## BCl₃ on α-cristobalite SiO₂(101) with 4.9 Si-H/nm², adsorbed as the whole molecule, 0.61 per square nanometre
ωB97M-V//r2SCAN+rVV10 results
remark: not checked against measurements
adsorption energy (negative if bound): -0.36 eV

## CO₂* on Al-terminated Ni₂Al₃(101̄1)
r2SCAN+rVV10//rev-vdW-DF2 results
remark: the same calculation in rev-vdW-DF2 missed its lab check
adsorption energy (negative if bound): -2.06 eV
formation energy (against H2O(g), CH4(g) and H2(g)): 0.27 eV

## BH3 adsorbed on Mo(110) precovered with 2.3 (Cp) per nm², 1.75 nm² cell
rev-vdW-DF2 results
remark: this method missed its lab check on clean surfaces
adsorption energy (negative if bound): -3.16 eV

## Al(N(CH3)2)3 adsorbed on Al-terminated NiAl(100)
RPBE//rev-vdW-DF2 results
remark: the same calculation in rev-vdW-DF2 missed its lab check
adsorption energy (negative if bound): -1.72 eV
formation energy (against Al(s), CH4(g), NH3(g) and H2(g)): 4.74 eV